DFT-r2SCAN predicts that the (111) surface of Al1 Cu1 Nb1 Si1 (#47) has a work function of 4.62 eV. HSE06 with spin-orbit coupling where it matters, averaged at 300 K, over all directions gives In1 Mg4 Sb1 Te4 (#44) (carriers: holes) an avg. mh* at the HSE06 level of 0.52 m₀.